Calculations on a near-interface As dangling bond backed by Al, Ga and In (one each) in an Al<sub>2</sub>O<sub>3</sub> on As-terminated In<sub>0.5</sub>Ga<sub>0.5</sub>As(001) stack (distance from interface 1 1.1 Å, within In<sub>0.5</sub>Ga<sub>0.5</sub>As, upper (001) face ending in As and adjoining Al<sub>2</sub>O<sub>3</sub>) with HSE (remark: one site in one model; one charge is only metastable; this method failed its lab check on Si and SiC) yield a trap energy ET − Ev in In0.5Ga0.5As band-edge reference, vertical transition 0 → -1 of 1.11 eV, a structural relaxation energy after vertical charging, q = 0 to q = -1 of 0.50 eV, a trap energy ET − Ev in In0.5Ga0.5As band-edge reference, vertical transition -1 → 0 of -0.14 eV, a structural relaxation energy after vertical charging, q = -1 to q = 0 of 0.76 eV and a total mass-weighted displacement, 0/-1 of 10.0 amu^½ Å.